With r2SCAN with spin-orbit coupling, we obtain for NaCu3Se2 (space group C2/m, No. 12) (temperature: 300, doping: 18) an electron conductivity effective mass at n = 10¹⁸ cm⁻³ and 300 K of 0.19 m0, a power factor S²σ at optimal electron doping at 300 K for a relaxation time of 10 fs of 1.7 μW/(cm K²), a best-axis power factor S²σ at optimal electron doping at 300 K for a relaxation time of 10 fs of 2.8 μW/(cm K²), an inertial effective mass at 300 K for hole doping of 10¹⁸ cm⁻³ of 0.67 m0, a peak thermoelectric power factor (PF) for holes at 300 K with a constant relaxation time of 10 fs of 13.4 μW/(cm K²) and a p-type PF_max (best axis, 300 K, τ = 10 fs) of 31.7 μW/(cm K²).